Computed values

formula  system  method  remark  atomic s spin population ρ_s in the PAW sphere [electrons]  atomic p spin population (PAW sphere) [electrons]
amorphous gallium-zinc oxide (5:1 Ga:Zn)  O atom (neighbours Ga at 1.86 Å (which has 4 O), Ga at 1.98 Å (5 O), Ga at 2.04 Å (5 O), Ga at 2.28 Å (4 O); 4.73 Å from the defect) at an O vacancy (charge +1; the missing O was bonded to 2 Ga and 1 Zn; nearest metals Ga at 1.7 Å, Ga at 2.5 Å, Zn at 2.8 Å, Ga at 3.4 Å and Ga at 3.6 Å)  r2SCAN  a learned potential made the glass; it may ionize in a larger cell; this form is never the stable one in HSE06  0.009  0.041